{"formula": "Σ41 (540)[001] symmetric tilt grain boundary in rock-salt TiN", "xc": "r²SCAN", "remark": "not checked against measurements; a lower structure may exist", "work of separation to the crystal's plain, relaxed faces [J/m²]": 3.66}
{"formula": "twin boundary along (212) in the β phase of tin", "xc": "r²SCAN", "remark": "not checked against measurements; r2SCAN puts another bulk phase lower; may depend on the cell's size; the boundary is a wide layer", "work of separation to the crystal's plain, relaxed faces [J/m²]": 0.72}
{"formula": "(-101) TB in β-Ga2O3", "xc": "r²SCAN", "remark": "not checked against measurements", "work of separation to the crystal's plain, relaxed faces [J/m²]": 1.96, "work of cleaving the perfect crystal on the boundary's planes [J/m²]": 3.10}
{"formula": "the Σ13 (001) twist grain boundary in fcc Al", "xc": "r²SCAN", "remark": "not checked against measurements", "work of separation to the crystal's plain, relaxed faces [J/m²]": 1.70, "work of cleaving the perfect crystal on the boundary's planes [J/m²]": 2.18}
{"formula": "Σ3 [1-10] asymmetric tilt grain boundary joining the (22-1) and (001) planes in rocksalt TiC", "xc": "r²SCAN", "remark": "not checked against measurements", "work of separation to the crystal's plain, relaxed faces [J/m²]": 4.08, "work of cleaving the perfect crystal on the boundary's planes [J/m²]": 6.45}
{"formula": "the Σ27 (552)[1-10] symmetric tilt grain boundary in bcc W", "xc": "r²SCAN", "remark": "not checked against measurements", "work of separation to the crystal's plain, relaxed faces [J/m²]": 4.82, "work of cleaving the perfect crystal on the boundary's planes [J/m²]": 7.70}
{"formula": "the (32-51) twin boundary in WC-type WC", "xc": "r²SCAN", "remark": "not checked against measurements; a lower structure may exist", "work of separation to the crystal's plain, relaxed faces [J/m²]": 4.33}
{"formula": "(21-34) twin in hcp Zr", "xc": "r²SCAN", "remark": "not checked against measurements; r2SCAN puts another bulk phase lower; may depend on the cell's size; the boundary is a wide layer", "work of separation to the crystal's plain, relaxed faces [J/m²]": 3.11}
{"formula": "the Σ33 (118)[1-10] symmetric tilt grain boundary in bcc Nb", "xc": "r²SCAN", "remark": "not checked against measurements", "work of separation to the crystal's plain, relaxed faces [J/m²]": 4.12, "work of cleaving the perfect crystal on the boundary's planes [J/m²]": 5.08}
{"formula": "Σ5 (310)[001] symmetric tilt grain boundary in rock-salt TaC", "xc": "r²SCAN", "remark": "not checked against measurements", "work of separation to the crystal's plain, relaxed faces [J/m²]": 2.41, "work of cleaving the perfect crystal on the boundary's planes [J/m²]": 4.47}
{"formula": "Σ31 (51-60) twin boundary in WC-type TaN", "xc": "r²SCAN", "remark": "not checked against measurements; a lower structure may exist", "work of separation to the crystal's plain, relaxed faces [J/m²]": 3.87}
{"formula": "hcp Hf (11-27)[1-100] symmetric tilt grain boundary", "xc": "r²SCAN", "remark": "not checked against measurements; may depend on the cell's size", "work of separation to the crystal's plain, relaxed faces [J/m²]": 3.32}
{"formula": "Σ9 (221)[1-10] symmetric tilt grain boundary in bcc Ta", "xc": "r²SCAN", "remark": "not checked against measurements; may depend on the cell's size", "work of separation to the crystal's plain, relaxed faces [J/m²]": 4.41}
{"formula": "the (50-52) twin boundary in WC-type MoP", "xc": "r²SCAN", "remark": "not checked against measurements; a lower structure may exist; may depend on the cell's size", "work of separation to the crystal's plain, relaxed faces [J/m²]": 2.82}
{"formula": "(21-33) twin in hcp Ti", "xc": "r²SCAN", "remark": "not checked against measurements; r2SCAN puts another bulk phase lower; a lower structure may exist; may depend on the cell's size; the boundary is a wide layer", "work of separation to the crystal's plain, relaxed faces [J/m²]": 3.46}
{"formula": "fcc Au Σ3 (112)[1-10] symmetric tilt grain boundary", "xc": "r²SCAN", "remark": "not checked against measurements", "work of separation to the crystal's plain, relaxed faces [J/m²]": 1.79, "work of cleaving the perfect crystal on the boundary's planes [J/m²]": 1.99}
{"formula": "Σ17(334)[1-10] STGB in fcc Ag", "xc": "r²SCAN", "remark": "not checked against measurements; a lower structure may exist; may depend on the cell's size", "work of separation to the crystal's plain, relaxed faces [J/m²]": 1.62}
{"formula": "the Σ21 (111) twist grain boundary in diamond-cubic Ge", "xc": "r²SCAN", "remark": "not checked against measurements", "work of separation to the crystal's plain, relaxed faces [J/m²]": 2.07, "work of cleaving the perfect crystal on the boundary's planes [J/m²]": 2.60}
{"formula": "Σ3 (110) twist grain boundary in rock-salt ZrN", "xc": "r²SCAN", "remark": "not checked against measurements", "work of separation to the crystal's plain, relaxed faces [J/m²]": 3.18, "work of cleaving the perfect crystal on the boundary's planes [J/m²]": 5.46}
{"formula": "Σ3 [1-10] tilt ATGB in fcc Cu with (11 11 -7) and (-1 -1 17) terminating planes", "xc": "r²SCAN", "remark": "not checked against measurements", "work of separation to the crystal's plain, relaxed faces [J/m²]": 2.86, "work of cleaving the perfect crystal on the boundary's planes [J/m²]": 3.50}
{"formula": "(121) twin interface in monoclinic HfO2", "xc": "r²SCAN", "remark": "not checked against measurements", "work of separation to the crystal's plain, relaxed faces [J/m²]": 2.51, "work of cleaving the perfect crystal on the boundary's planes [J/m²]": 3.98}
{"formula": "the (21-32) twin boundary in hcp Re", "xc": "r²SCAN", "remark": "not checked against measurements", "work of separation to the crystal's plain, relaxed faces [J/m²]": 5.96, "work of cleaving the perfect crystal on the boundary's planes [J/m²]": 7.46}
{"formula": "the (321) twin boundary in rutile SnO2", "xc": "r²SCAN", "remark": "not checked against measurements", "work of separation to the crystal's plain, relaxed faces [J/m²]": 2.12, "work of cleaving the perfect crystal on the boundary's planes [J/m²]": 3.40}
{"formula": "(101)[010] symmetric tilt grain boundary in θ-CuAl2", "xc": "r²SCAN", "remark": "not checked against measurements; a lower structure may exist", "work of separation to the crystal's plain, relaxed faces [J/m²]": 2.22}